Calculated properties

europium zinc antimonide (EuZn2Sb2) [P-3m1]
functional: r2SCAN+rVV10
europium electric field gradient (V_zz): 1.05 ×10²¹ V/m²
quadrupole asymmetry parameter for europium: 0.00
magnitude of e²qQ/h at the Eu site: 23.0 MHz
highest zero-field quadrupole resonance frequency of the Eu nuclei: 6.91 MHz
zinc electric field gradient (V_zz): 0.68 ×10²¹ V/m²
quadrupole asymmetry parameter for zinc: 0.00

Zr-Ir-In compound Zr2Ir2In [P4/mbm]
functional: r2SCAN
zirconium electric field gradient (V_zz): 9.73 ×10²¹ V/m²
quadrupole asymmetry parameter for zirconium: 0.45
magnitude of e²qQ/h at the Zr site: 41.4 MHz
highest zero-field quadrupole resonance frequency of the Zr nuclei: 12.0 MHz
indium electric field gradient (V_zz): 6.66 ×10²¹ V/m²
quadrupole asymmetry parameter for indium: 0.00

strontium ruthenium oxide (SrRuO3) [C2/c]
functional: r2SCAN
strontium electric field gradient (V_zz): 4.63 ×10²¹ V/m²
quadrupole asymmetry parameter for strontium: 0.90
magnitude of e²qQ/h at the Sr site: 34.1 MHz
highest zero-field quadrupole resonance frequency of the Sr nuclei: 5.30 MHz

Sr-Pd-Zn compound Sr2Pd2Zn [Immm]
functional: r2SCAN
strontium electric field gradient (V_zz): 4.88 ×10²¹ V/m²
quadrupole asymmetry parameter for strontium: 0.90
magnitude of e²qQ/h at the Sr site: 36.0 MHz
highest zero-field quadrupole resonance frequency of the Sr nuclei: 5.58 MHz
palladium electric field gradient (V_zz): -10.8 ×10²¹ V/m²
quadrupole asymmetry parameter for palladium: 0.91